Calculated properties

According to HISS, Ge<sub>5</sub>SSe<sub>3</sub>Te [#160] has a calculated smallest direct gap of 1.030 eV.

At the DFT (LDA) level, the (11-20) surface of CsInVCl6 [P312] (6.5 Å film) (remark: not the ground state) shows an ionization energy of 4.7 eV.

At the hybrid DFT (HSE06) level, Bi<sub>3</sub>AsSe<sub>3</sub>(010) surface [#11] (thickness t = 8.4 Å) shows an electron affinity of 4.3 eV.

According to DFT (r2SCAN), Ta<sub>3</sub>Ti<sub>3</sub>Si<sub>4</sub> [#5] has a lattice constant a of 9.414 Å, a lattice constant b of 9.458 Å and a lattice constant c of 3.439 Å.

According to DFT (r2SCAN), a S-for-As substitution (site 1 of 3) in Ga<sub>3</sub>In<sub>5</sub>As<sub>3</sub>Sb<sub>5</sub> [#8] (substitution level 1/6) has a lattice constant a of 28.77 Å, a lattice constant b of 4.451 Å, a lattice constant c of 7.605 Å, a mean distance from the doped site to its 4 nearest neighbours of 2.595 Å and a change in volume per atom of 0.034 %.

At the hybrid DFT (HSE06) level, Ir<sub>2</sub>Y<sub>5</sub>O<sub>12</sub> [#12] (remark: doubtful: the cell isn't fully relaxed) shows a formation energy of -2.7 eV/atom.

According to EAM (force field), Al<sub>5</sub>Ag(10-10) surface [#164] (thickness t = 7.4 Å) has a surface energy of 1.0 J/m2.

At the HISS level, neutral interstitial Li in Sc<sub>2</sub>PAs [#166] (28-atom supercell) shows a density of states within about 0.4 eV of the Fermi level of 0.102 states/eV per atom.